Simulation summary

[DFT-PBEsol] orthorhombic Pd₄Cu₅ (Immm): mean density of states in a window of roughly ±0.2 eV centred on EF = 0.512 states/eV per atom, G_Hill = 58.35 GPa, polycrystalline Young's modulus (Hill) = 158.3 GPa, Poisson's ratio (Hill) = 0.356, longitudinal sound speed in the polycrystalline material = 4.952 km/s, shear sound speed (polycrystalline) = 2.339 km/s
[DFT-PBEsol] hexagonal MnCoP (P-62m), in the MnRhP lattice: shear sound speed (polycrystalline) = 3.184 km/s, elastic-constant Debye temperature TD = 447.9 K
[DFT-r2SCAN] VCrMnGe (F-43m) (remark: doubtful): magnetic moment per atom = 0.50 Bohr magnetons per atom
[DFT-PBEsol] hexagonal Bi₂Si₃O₉ (P6₃/m), +0.75% isotropic strain within the (10-10) plane: V/N = 13.9 A^3/atom
[r2SCAN+rVV10] trigonal W₃S₂Te₄ (P3m1): V/N = 23.6 A^3/atom
[HLE17] rhombohedral CaPS₃ (R-3): calculated direct gap Eg,dir = 3.458 eV
[DFT-HSE06] LiYTi2O6 (R3), on the lattice of LiScTi2O6: mean NN distance = 1.908 angstrom, mean distance between the yttrium site and the 6 closest atoms = 2.266 angstrom
[DFT-r2SCAN] NiPdAu7 (P-31m): V/N = 16.5 A^3/atom
[DFT (LDA)] tetragonal BaSr₂Sc₂O₆ (I4/mmm): calculated energy band gap = 1.93 eV
[DFT-HSE06] tetragonal Tl₂VI₅Br (I4mm), in the Cs₂VI₅Br lattice: maximum site-projected spin moment = 1.189 μB
[DFT-r2SCAN] trigonal In₄NPSb₂ (P3m1), in the In₄NPAs₂ lattice: mean density of states in a window of roughly ±0.2 eV centred on EF = 0.124 states/eV per atom
[DFT (LDA)] tetragonal AgInGeSe₄ (I-4): calculated direct gap Eg,dir = 0.803 eV
[DFT-HSE06] tetragonal SrCu₂Se₄ (I4₁/a), (001)-plane biaxial strain: +3.6%, cell clamped out of plane: calculated energy band gap = 0.00 eV
[DFT (LDA)] orthorhombic SnO₂ (Pbca) (remark: doubtful: it includes the strain energy of another functional's geometry): ΔEf = -1.84 eV atom⁻¹; vs experimental value: SnO2 (P42/mnm): formation enthalpy = -579 kJ/mol (298 K)
[DFT (LDA)] Pt2AgCu2 (I4mm): mean density of states in a window of roughly ±0.2 eV centred on EF = 0.722 states/eV per atom
[DFT-PBEsol] monoclinic Cd₆S₂Se₃Te (Pm), +0.8% [001] uniaxial strain: strain energy per atom = 0.270 meV atom⁻¹, uniaxial normal stress (compression negative) = 0.478 GPa